{"formula": "aqueous [Ir(NH3)6]³⁺", "case": "octahedral, singlet", "xc": "B3LYP-D4/C-PCM with 12 explicit outer waters", "mean bond length from Ir to ammonia [Å]": 2.107, "number of hydrogen bonds donated to the outer waters": 12, "number of hydrogen bonds accepted from the outer waters": 0.00}